According to DFT-r2SCAN, Bi$_2$Sr$_2$O$_5$ [Pnma] (temperature: 300) has a maximum directional lattice thermal conductivity at 300 K from the Boltzmann transport equation with r2SCAN of 3.93 W/m·K, a mean κ$_{lat}$ at 300 K with no phonon–isotope scattering (r2SCAN phonon BTE) of 2.99 W/m·K, a four-phonon contribution to the total scattering rate of heat-carrying phonons at 300 K (BTE, r2SCAN) of 6.0 %, a MFP below which phonons contribute 50% of κ$_{lat}$ at 300 K (r²SCAN, BTE) of 46.3 nm, a κ$_{lat}$ along the a axis at 300 K from the phonon Boltzmann equation in r2SCAN of 3.93 W/m·K and a b-axis κ$_l$ at T = 300 K obtained by solving the BTE with the r²SCAN functional of 1.77 W/m·K. According to r2SCAN+rVV10, GaHg$_3$CuTe$_5$ [C222$_1$] (temperature: 300) (remark: without scattering by electrons) has a maximum directional lattice thermal conductivity at 300 K from the Boltzmann transport equation with r2SCAN of 0.83 W/m·K, a mean κ$_{lat}$ at 300 K with no phonon–isotope scattering (r2SCAN phonon BTE) of 0.65 W/m·K, a κ$_{lat}$ along the a axis at 300 K from the phonon Boltzmann equation in r2SCAN of 0.73 W/m·K, a b-axis κ$_l$ at T = 300 K obtained by solving the BTE with the r²SCAN functional of 0.39 W/m·K and a lattice contribution to the c-axis thermal conductivity at 300 K from Boltzmann transport theory at the r2SCAN level of 0.83 W/m·K. According to DFT-r2SCAN, Pt$_2$Pd$_3$K$_4$Cs$_6$C$_{10}$ [P1] (temperature: 300) has a maximum directional lattice thermal conductivity at 300 K from the Boltzmann transport equation with r2SCAN of 5.97 W/m·K, a mean κ$_{lat}$ at 300 K with no phonon–isotope scattering (r2SCAN phonon BTE) of 2.37 W/m·K, a four-phonon contribution to the total scattering rate of heat-carrying phonons at 300 K (BTE, r2SCAN) of 20.0 %, a MFP below which phonons contribute 50% of κ$_{lat}$ at 300 K (r²SCAN, BTE) of 14.9 nm, a κ$_{lat}$ along the a axis at 300 K from the phonon Boltzmann equation in r2SCAN of 3.12 W/m·K and a b-axis κ$_l$ at T = 300 K obtained by solving the BTE with the r²SCAN functional of 3.18 W/m·K. According to DFT-r2SCAN, Be$_4$ZnSe$_5$ [R3m] (temperature: 300, grain: 20) has a maximum directional lattice thermal conductivity at 300 K from the Boltzmann transport equation with r2SCAN of 35.69 W/m·K, a mean κ$_{lat}$ at 300 K with no phonon–isotope scattering (r2SCAN phonon BTE) of 36.34 W/m·K, a four-phonon contribution to the total scattering rate of heat-carrying phonons at 300 K (BTE, r2SCAN) of 7.5 %, a MFP below which phonons contribute 50% of κ$_{lat}$ at 300 K (r²SCAN, BTE) of 76.1 nm, a κ$_{lat}$ along the a axis at 300 K from the phonon Boltzmann equation in r2SCAN of 35.69 W/m·K and a b-axis κ$_l$ at T = 300 K obtained by solving the BTE with the r²SCAN functional of 35.69 W/m·K. At the r2SCAN+rVV10 level, PbCs$_2$Ge [C2] (temperature: 300) shows a maximum directional lattice thermal conductivity at 300 K from the Boltzmann transport equation with r2SCAN of 0.23 W/m·K, a mean κ$_{lat}$ at 300 K with no phonon–isotope scattering (r2SCAN phonon BTE) of 0.21 W/m·K, a four-phonon contribution to the total scattering rate of heat-carrying phonons at 300 K (BTE, r2SCAN) of 13.4 %, a MFP below which phonons contribute 50% of κ$_{lat}$ at 300 K (r²SCAN, BTE) of 11.5 nm, a κ$_{lat}$ along the a axis at 300 K from the phonon Boltzmann equation in r2SCAN of 0.19 W/m·K and a b-axis κ$_l$ at T = 300 K obtained by solving the BTE with the r²SCAN functional of 0.21 W/m·K. At the DFT-r2SCAN level, ZnNdPO [R$\bar{3}$m] shows a maximum directional lattice thermal conductivity at 300 K from the Boltzmann transport equation with r2SCAN of 11.20 W/m·K. According to r2SCAN+rVV10, ordered Cs$_{0.875}$Na$_{0.125}$Pb [Pa$\bar{3}$] (temperature: 300) has a maximum directional lattice thermal conductivity at 300 K from the Boltzmann transport equation with r2SCAN of 0.14 W/m·K, a mean κ$_{lat}$ at 300 K with no phonon–isotope scattering (r2SCAN phonon BTE) of 0.14 W/m·K, a four-phonon contribution to the total scattering rate of heat-carrying phonons at 300 K (BTE, r2SCAN) of 15.1 %, a MFP below which phonons contribute 50% of κ$_{lat}$ at 300 K (r²SCAN, BTE) of 11.3 nm, a κ$_{lat}$ along the a axis at 300 K from the phonon Boltzmann equation in r2SCAN of 0.14 W/m·K and a b-axis κ$_l$ at T = 300 K obtained by solving the BTE with the r²SCAN functional of 0.14 W/m·K. According to DFT-r2SCAN, ZnBiO$_3$ [R3] has a maximum directional lattice thermal conductivity at 300 K from the Boltzmann transport equation with r2SCAN of 2.04 W/m·K.